First-principles data

Compound & Case & Method & Remark & Result \\
\hline
a free-standing (011) film of 6 cation layers cut from polar orthorhombic (Pca21) HfO2 & polar axis c, bare & r²SCAN+rVV10 & not checked against measurements; it may have no barrier to the lower form; only metastable & mean bond length of O bound to 2 cations (at the polarization's negative face) 2.00 Å; mean Bader charge of O bound to 2 cations (at the polarization's negative face) -1.24 e; mean bond length of O bound to 3 cations (at the polarization's negative face) 2.10 Å; mean Bader charge of O bound to 3 cations (at the polarization's negative face) -1.31 e \\
slab model of the monoclinic ZrO$_{2}$ (010) surface (P21/c, free-standing, 6 cation layers) & 1×2 cell, bare & r²SCAN+rVV10 & not checked against measurements & mean bond length of O bound to 2 cations (at the surface) 1.99 Å; mean Bader charge of O bound to 2 cations (at the surface) -1.24 e; mean bond length of O bound to 4 cations (at the surface) 2.24 Å; mean Bader charge of O bound to 4 cations (at the surface) -1.38 e \\
slab model of the orthorhombic Pbcn Hf$_{0.5}$Zr$_{0.5}$O$_{2}$ (101) surface (free-standing, 8 cation layers) & indexed on a 4.9 × 5.7 × 5.2 Å cell, Hf and Zr in alternate planes, bare & r²SCAN+rVV10 & not checked against measurements; it may have no barrier to the lower form; only metastable & mean bond length of O bound to 2 cations (at the face with the lower vacuum level) 2.02 Å; mean Bader charge of O bound to 2 cations (at the face with the lower vacuum level) -1.29 e; mean bond length of O bound to 3 cations (at the face with the lower vacuum level) 2.14 Å; mean Bader charge of O bound to 3 cations (at the face with the lower vacuum level) -1.32 e \\